Calculated properties

| Formula | Case | Functional | Remark | Net Ni growth per cycle (100 °C) [atoms/nm²] | Net Ni growth per cycle (200 °C) [atoms/nm²] | Net Ni growth per cycle (300 °C) [atoms/nm²] | Net Ni growth per cycle (400 °C) [atoms/nm²] |
|---|---|---|---|---|---|---|---|
| thermal ALD of nickel on Ni(111) from (η5-cyclopentadienyl)nitrosylnickel, then CH3CH(CH3)OH | doses: 10 Pa for 2 s then 100 Pa for 10 s, with 5 s purges | a mean-field microkinetic model on r2SCAN+rVV10//rev-vdW-DF2 (worse than guessing on published processes) | this model missed its lab check; the model has no sink for the precursor's carbon, so any that stays limits growth; no growth of Ni, with solid C favoured; that may be false, as this functional puts deposition too far uphill | 0.00 | 0.00 | 0.00 | 0.021 |